LaCoIn5 in P4/mmm, Y at the La position (Y_La), sublattice concentration 1/4; DFT-HSE06; ΔE_sub 0.22 eV
Ti2SiMoC4 in P3m1, Sb at the Si position (Sb_Si) (site 1 of 2), sublattice concentration 1/6; DFT-PBEsol; ΔE_sub 2.05 eV
Sc3In3Ga2N8 in P2/m, Mg substituting for Ga (site 2 of 2), 1 in 4; DFT (LDA) (remark: doubtful: it includes the strain energy of another functional's geometry); ΔE_sub -0.96 eV
B2 TiCo, Bi at the Ti position (Bi_Ti), sublattice concentration 1/16; PET-OMat-S (machine-learned potential); ΔE_sub 1.63 eV
LaCuHf2N4 in Cmcm, Sr at the La position (Sr_La), sublattice concentration 1/6; DFT-HSE06 (remark: doubtful: it includes the strain energy of another functional's geometry); ΔE_sub 2.58 eV
MgCr3VS8 in R3m, Ti at the Cr position (Ti_Cr), sublattice concentration 1/6; DFT-HSE06 (remark: doubtful: it includes the strain energy of another functional's geometry); ΔE_sub -2.25 eV
La3GeSe2 in C2/m, Sb at the Ge position (Sb_Ge), sublattice concentration 1/5; r2SCAN+SOC (remark: doubtful: it includes the strain energy of another functional's geometry); ΔE_sub -0.64 eV
AgCuCdGeSe4 in I-4, Au substituting for Cd, 1 in 4; DFT-r2SCAN; ΔE_sub 1.75 eV
chalcopyrite CdGeP2 in I-42d, Br at the P position (Br_P), sublattice concentration 1/16; MACE-MPA-0 (machine-learned potential); ΔE_sub 0.04 eV
Ag6SiSO8 in I41/amd, Zr at the Ag position (Zr_Ag) (5-fold site), sublattice concentration 1/12; DFT (LDA) (remark: doubtful: it includes the strain energy of another functional's geometry); ΔE_sub -4.46 eV
scheelite-type SrMoO4 in I41/a, Al at the Mo position (Al_Mo), sublattice concentration 1/4; DFT-PBEsol (remark: doubtful: it relaxed to a cell whose proportions differ from the given one's by over 8%); ΔE_sub 5.62 eV
Mg7Sc in Fm-3m, Hf at the Sc position (Hf_Sc), sublattice concentration 1/8; r2SCAN+SOC (remark: doubtful: it includes the strain energy of another functional's geometry); ΔE_sub 0.72 eV